At the r2SCAN level, La3Ca2GeAs2N (Cmcm, No. 63) shows a net moment of 0.00 μB per atom.
At the perturbation theory (r2SCAN) level, diyttrium tritelluride (Immm, No. 71) (temperature: 300, bands: hse06, carriers: electrons, doping: 19) shows an electronic permittivity, as AMSET was given it of 8.4.
According to r2SCAN+rVV10, MoWSe2S2 (Pm, No. 6) has a volume of 19.3 Å³ per atom.
At the HSE06 level, CsTlZnSiTe4 (C2/c) shows a volume of 38.8 Å³ per atom.
According to r2SCAN, the (0001) surface of KSc3Te4 (R-3m) has a surface energy of 0.44 J/m².
According to r2SCAN+rVV10, YBiB15C11N15H26Te3 (P1, No. 1) has a density of 2.73 g/cm³, an energy above competing phases of 21 meV/atom and a cohesive energy of 5.27 eV/atom.
According to r2SCAN+rVV10, PtTl2As4Se8 (010) (P-1, No. 2) has a surface energy of 0.33 J/m².
At the r2SCAN level, NiSmH4 (Cmcm, No. 63) shows a bulk modulus of 108 GPa.
At the r2SCAN level, Zr4B2BiS (P-6m2, No. 187) shows a shear modulus of 84 GPa and a Young's modulus of 207 GPa.
According to r2SCAN+rVV10, Ga2CdSiN4 (Pmn21, No. 31) (temperature: 300) has a lattice thermal conductivity along c at 300 K by the Boltzmann equation in r2SCAN of 43.50 W/(m K).
At the r2SCAN, harmonic level, CuRu5V3Ge (Cm, No. 8) shows a root-mean-square displacement of Ge along one axis at 298 K by r2SCAN of 0.063 Å.
According to Boltzmann equation in r2SCAN, Sr4Ba2Ge3N4 (Ccce, No. 68) (temperature: 300) has a mean width of the phonons, as a share of their frequency, at 300 K by the Boltzmann equation in r2SCAN of 3.63 % and a share of the lattice thermal conductivity that is tunnelling between modes at 300 K by the Boltzmann equation in r2SCAN of 13.00 %.
According to HSE06 with spin-orbit coupling where it matters, averaged at 300 K, Pb2Dy2O7 (Fd-3m) (remark: without spin-orbit coupling) has a mean hole mass in HSE06 of 2.22 mₑ.
At the G0W0 from r2SCAN level, Y2Ca2NaAsS4 (C2/m, No. 12) (start: r²SCAN) shows a least direct gap by G0W0 from r2SCAN of 1.93 eV and an excess of the least direct gap over the band gap by G0W0 from r2SCAN of 0.23 eV.
According to r2SCAN, MgY2La (R-3m, No. 166) has an energy of formation of 0.04 eV per atom.
At the r2SCAN+rVV10 level, MoU2 (P6/mmm, No. 191) shows an energy of formation of 0.04 eV per atom.